Computed values

Compound; Case; Method; Remark; per-cell infrared absorption intensity for light polarized normal to the surface [km/mol]
Ge(100)-(2×1) with 0.5 ML OH and 0.5 ML H (one of each on every dimer, OH all on one side of the row); "band of the rock of CH3 bonded to Si (the highest in wavenumber of 3 such; 3 modes per cell) at the reacting site after the step O-H* + SiMe3(NMe2) → O-SiMe3* + HNMe2, A_cell = 1.3 nm²"; rev-vdW-DF2; "not checked against measurements; the product may have lower forms"; 9.3